When Zr on Y's site next to Zr on Y's site in cubic Y2O3 (space group Ia-3) (charge -1, spin 1/2, on the Y site with 6 O at a mean 2.28 Å and the Y site with 6 O at a mean 2.28 Å, about C1 symmetry, nucleus: O with 1 Zr at 2.16 Å and 3 Y at 2.25 to 2.32 Å, 2.16 Å from the atom with the most spin) is calculated with r2SCAN on HSE06 geometries, the e²qQ/h for ¹⁷O is -0.85 MHz and the net unpaired spin inside the atomic Voronoi polyhedron is 0.057 electrons.

We ran optB86b-vdW on r2SCAN geometries on vacancy-mediated cadmium diffusion in NTi (space group Fm-3m) (N sublattice, paired with V_N, rich limits at the elemental references or the onset of spontaneous vacancy formation, other compounds not considered) (remark: the same calculation in r2SCAN missed its lab check; diffusion in real samples may be far faster) and found that its activation energy of diffusion with equilibrium vacancies, Ti-rich is 3.22 eV and its activation energy of diffusion with equilibrium vacancies, N-rich is 5.74 eV.